Computed values

crystal, symmetry, theory, result
LaYBi2O4Se2, Amm2, MVS, hole mass (harmonic mean over directions) 0.862 m_e
InCdF3, "Pm-3m, No. 221", LDA, hole mass (harmonic mean over directions) 1.749 m_e
K2NaAs, "F-43m, No. 216", mBEEF, hole mass (harmonic mean over directions) 0.543 m_e
Mg2ZrS2O2, "Cm, No. 8", LDA, hole mass (harmonic mean over directions) 0.607 m_e; energy of mixing from Mg2ZrO4 and Mg2ZrS4 in the C2/m structure 73.14 meV/atom